Simulation summary

Crystal & Symmetry & Method & Result \\
\hline
alpha-Sb$_2$Te$_3$ & - & r²SCAN+rVV10 & single-axis rms displacement u$_{rms}$ (Sb, 298 K) 0.125 angstrom; single-axis rms displacement u$_{rms}$ (Te, 298 K) 0.108 angstrom \\
HfTi$_2$N & Cmmm & DFT-r2SCAN & single-axis rms displacement u$_{rms}$ (Hf, 298 K) 0.061 angstrom; single-axis rms displacement u$_{rms}$ (Ti, 298 K) 0.059 angstrom; single-axis rms displacement u$_{rms}$ (N, 298 K) 0.065 angstrom \\
Ti2Pd2GaBi & I-42d & DFT-r2SCAN & single-axis rms displacement u$_{rms}$ (Ti, 298 K) 0.078 angstrom; single-axis rms displacement u$_{rms}$ (Pd, 298 K) 0.077 angstrom; single-axis rms displacement u$_{rms}$ (Ga, 298 K) 0.083 angstrom; single-axis rms displacement u$_{rms}$ (Bi, 298 K) 0.076 angstrom \\
FeSeS & Pmn21 & DFT-r2SCAN & single-axis rms displacement u$_{rms}$ (Fe, 298 K) 0.054 angstrom; single-axis rms displacement u$_{rms}$ (Se, 298 K) 0.056 angstrom; single-axis rms displacement u$_{rms}$ (S, 298 K) 0.059 angstrom \\
SrCaN$_2$ & C2/m & DFT-r2SCAN & single-axis rms displacement u$_{rms}$ (Sr, 298 K) 0.093 angstrom; single-axis rms displacement u$_{rms}$ (Ca, 298 K) 0.092 angstrom; single-axis rms displacement u$_{rms}$ (N, 298 K) 0.105 angstrom \\
fluorite-type CoSi2 & Fm-3m & DFT-r2SCAN & single-axis rms displacement u$_{rms}$ (Co, 298 K) 0.064 angstrom; single-axis rms displacement u$_{rms}$ (Si, 298 K) 0.068 angstrom \\
A-site-ordered spinel CuInCr$_4$S$_8$ & - & DFT-r2SCAN & single-axis rms displacement u$_{rms}$ (Cu, 298 K) 0.102 angstrom; single-axis rms displacement u$_{rms}$ (In, 298 K) 0.083 angstrom; single-axis rms displacement u$_{rms}$ (Cr, 298 K) 0.076 angstrom; single-axis rms displacement u$_{rms}$ (S, 298 K) 0.080 angstrom \\
Ba$_2$SrY$_2$Cu$_2$PtO$_{10}$ & C2/m & DFT-r2SCAN & single-axis rms displacement u$_{rms}$ (Ba, 298 K) 0.093 angstrom; single-axis rms displacement u$_{rms}$ (Sr, 298 K) 0.082 angstrom; single-axis rms displacement u$_{rms}$ (Y, 298 K) 0.066 angstrom; single-axis rms displacement u$_{rms}$ (Cu, 298 K) 0.073 angstrom; single-axis rms displacement u$_{rms}$ (Pt, 298 K) 0.058 angstrom; single-axis rms displacement u$_{rms}$ (O, 298 K) 0.086 angstrom \\
IrSe$_2$F & C2/m & DFT-r2SCAN & single-axis rms displacement u$_{rms}$ (Ir, 298 K) 0.073 angstrom; single-axis rms displacement u$_{rms}$ (Se, 298 K) 0.084 angstrom; single-axis rms displacement u$_{rms}$ (F, 298 K) 0.108 angstrom \\
EuZnSbF & P4/nmm & DFT-r2SCAN & single-axis rms displacement u$_{rms}$ (Eu, 298 K) 0.111 angstrom; single-axis rms displacement u$_{rms}$ (Zn, 298 K) 0.128 angstrom; single-axis rms displacement u$_{rms}$ (Sb, 298 K) 0.108 angstrom; single-axis rms displacement u$_{rms}$ (F, 298 K) 0.116 angstrom \\
BiAlTeO$_6$ & P312 & DFT-r2SCAN & single-axis rms displacement u$_{rms}$ (Bi, 298 K) 0.075 angstrom; single-axis rms displacement u$_{rms}$ (Al, 298 K) 0.067 angstrom; single-axis rms displacement u$_{rms}$ (Te, 298 K) 0.056 angstrom; single-axis rms displacement u$_{rms}$ (O, 298 K) 0.079 angstrom \\
Sc$_5$Sb$_4$S & I4/mmm & DFT-r2SCAN & single-axis rms displacement u$_{rms}$ (Sc, 298 K) 0.118 angstrom; single-axis rms displacement u$_{rms}$ (Sb, 298 K) 0.082 angstrom; single-axis rms displacement u$_{rms}$ (S, 298 K) 0.107 angstrom \\
LaNi$_2$Al$_5$ & Immm & DFT-r2SCAN & single-axis rms displacement u$_{rms}$ (La, 298 K) 0.081 angstrom; single-axis rms displacement u$_{rms}$ (Ni, 298 K) 0.072 angstrom; single-axis rms displacement u$_{rms}$ (Al, 298 K) 0.081 angstrom \\
Y$_4$C$_3$ & I$\bar{4}$3d & DFT-r2SCAN & single-axis rms displacement u$_{rms}$ (Y, 298 K) 0.080 angstrom; single-axis rms displacement u$_{rms}$ (C, 298 K) 0.111 angstrom \\
HoAuSn & F$\bar{4}$3m & DFT-r2SCAN & single-axis rms displacement u$_{rms}$ (Ho, 298 K) 0.078 angstrom; single-axis rms displacement u$_{rms}$ (Au, 298 K) 0.083 angstrom; single-axis rms displacement u$_{rms}$ (Sn, 298 K) 0.077 angstrom \\
MnTiO$_4$ & P2$_1$/c & r²SCAN+U & single-axis rms displacement u$_{rms}$ (Mn, 298 K) 0.053 angstrom; single-axis rms displacement u$_{rms}$ (Ti, 298 K) 0.066 angstrom; single-axis rms displacement u$_{rms}$ (O, 298 K) 0.067 angstrom \\
Sr$_3$ScCrO$_6$ & R$\bar{3}$c & r²SCAN+U & single-axis rms displacement u$_{rms}$ (Sr, 298 K) 0.072 angstrom; single-axis rms displacement u$_{rms}$ (Sc, 298 K) 0.062 angstrom; single-axis rms displacement u$_{rms}$ (Cr, 298 K) 0.058 angstrom; single-axis rms displacement u$_{rms}$ (O, 298 K) 0.078 angstrom \\
Ag$_2$MnSb$_2$S$_6$ & C2/m & DFT-r2SCAN & single-axis rms displacement u$_{rms}$ (Ag, 298 K) 0.133 angstrom; single-axis rms displacement u$_{rms}$ (Mn, 298 K) 0.118 angstrom; single-axis rms displacement u$_{rms}$ (Sb, 298 K) 0.104 angstrom; single-axis rms displacement u$_{rms}$ (S, 298 K) 0.119 angstrom \\
AgMgCr4Se8 & F-43m & DFT-r2SCAN & single-axis rms displacement u$_{rms}$ (Ag, 298 K) 0.117 angstrom; single-axis rms displacement u$_{rms}$ (Mg, 298 K) 0.109 angstrom; single-axis rms displacement u$_{rms}$ (Cr, 298 K) 0.097 angstrom; single-axis rms displacement u$_{rms}$ (Se, 298 K) 0.098 angstrom \\
PdPtS$_2$ & Pmna & DFT-r2SCAN & single-axis rms displacement u$_{rms}$ (Pd, 298 K) 0.084 angstrom; single-axis rms displacement u$_{rms}$ (Pt, 298 K) 0.077 angstrom; single-axis rms displacement u$_{rms}$ (S, 298 K) 0.078 angstrom \\
double perovskite Ca$_2$MgTeO$_6$ & - & DFT-r2SCAN & single-axis rms displacement u$_{rms}$ (Ca, 298 K) 0.080 angstrom; single-axis rms displacement u$_{rms}$ (Mg, 298 K) 0.070 angstrom; single-axis rms displacement u$_{rms}$ (Te, 298 K) 0.052 angstrom; single-axis rms displacement u$_{rms}$ (O, 298 K) 0.080 angstrom \\
Sc$_5$Sb$_3$S & P6$_3$/mcm & DFT-r2SCAN & single-axis rms displacement u$_{rms}$ (Sc, 298 K) 0.086 angstrom; single-axis rms displacement u$_{rms}$ (Sb, 298 K) 0.080 angstrom; single-axis rms displacement u$_{rms}$ (S, 298 K) 0.079 angstrom \\
A15 V$_3$Pt & - & DFT-r2SCAN & single-axis rms displacement u$_{rms}$ (V, 298 K) 0.064 angstrom; single-axis rms displacement u$_{rms}$ (Pt, 298 K) 0.058 angstrom \\
TbCr$_4$Al$_8$ & I4/mmm & DFT-r2SCAN & single-axis rms displacement u$_{rms}$ (Tb, 298 K) 0.074 angstrom; single-axis rms displacement u$_{rms}$ (Cr, 298 K) 0.067 angstrom; single-axis rms displacement u$_{rms}$ (Al, 298 K) 0.079 angstrom \\
MgGaAlTe$_4$ & I$\bar{4}$ & r²SCAN+rVV10 & single-axis rms displacement u$_{rms}$ (Mg, 298 K) 0.132 angstrom; single-axis rms displacement u$_{rms}$ (Ga, 298 K) 0.116 angstrom; single-axis rms displacement u$_{rms}$ (Al, 298 K) 0.120 angstrom; single-axis rms displacement u$_{rms}$ (Te, 298 K) 0.118 angstrom \\
SrNbF7 & P21/m & DFT-r2SCAN & single-axis rms displacement u$_{rms}$ (Sr, 298 K) 0.095 angstrom; single-axis rms displacement u$_{rms}$ (Nb, 298 K) 0.081 angstrom; single-axis rms displacement u$_{rms}$ (F, 298 K) 0.128 angstrom \\
Sr$_2$Cu(HSeO$_3$)$_2$(SeO$_3$)$_2$ & P$\bar{1}$ & DFT-r2SCAN & single-axis rms displacement u$_{rms}$ (Sr, 298 K) 0.103 angstrom; single-axis rms displacement u$_{rms}$ (Cu, 298 K) 0.096 angstrom; single-axis rms displacement u$_{rms}$ (H, 298 K) 0.173 angstrom; single-axis rms displacement u$_{rms}$ (Se, 298 K) 0.100 angstrom; single-axis rms displacement u$_{rms}$ (O, 298 K) 0.124 angstrom \\
Zr$_3$N$_4$ & Pnma & DFT-r2SCAN & single-axis rms displacement u$_{rms}$ (Zr, 298 K) 0.063 angstrom; single-axis rms displacement u$_{rms}$ (N, 298 K) 0.069 angstrom \\
Cs$_2$HgF$_4$ & I4/mmm & DFT-r2SCAN & single-axis rms displacement u$_{rms}$ (Cs, 298 K) 0.157 angstrom; single-axis rms displacement u$_{rms}$ (Hg, 298 K) 0.114 angstrom; single-axis rms displacement u$_{rms}$ (F, 298 K) 0.195 angstrom \\
Lu$_2$O$_3$ & R$\bar{3}$c & DFT-r2SCAN & single-axis rms displacement u$_{rms}$ (Lu, 298 K) 0.063 angstrom; single-axis rms displacement u$_{rms}$ (O, 298 K) 0.075 angstrom \\
TiNiSi-type MnNiSi & - & DFT-r2SCAN & single-axis rms displacement u$_{rms}$ (Mn, 298 K) 0.070 angstrom; single-axis rms displacement u$_{rms}$ (Ni, 298 K) 0.065 angstrom; single-axis rms displacement u$_{rms}$ (Si, 298 K) 0.067 angstrom \\
La$_2$Be$_2$GeO$_7$ & P$\bar{4}$2$_1$m & DFT-r2SCAN & single-axis rms displacement u$_{rms}$ (La, 298 K) 0.066 angstrom; single-axis rms displacement u$_{rms}$ (Be, 298 K) 0.075 angstrom; single-axis rms displacement u$_{rms}$ (Ge, 298 K) 0.058 angstrom; single-axis rms displacement u$_{rms}$ (O, 298 K) 0.078 angstrom \\